GGA-PBEsol predicts that BiScBa2O6 (R-3) has an electron band mass of 0.54 mₑ.

GGA-PBEsol predicts that the (010) surface of Ag2HgSiSeTe3 (Cm) (13.1 Å film) has a surface formation energy of 0.35 J/m².

LDA predicts that the ZnGeN2(11-20) surface (R3m) (9.6 Å thick film) has a calculated band gap Eg of 0.33 eV. When bulk ZnGeN2 (orthorhombic, Pna21) is measured, the band gap is 3.3 eV.

HSE gives an Au_Ni center in NiAs-type NiPo (site fraction 1/16) an electronic DOS in a window of about ±0.4 eV centered on the Fermi energy of 0.432 states/eV per atom.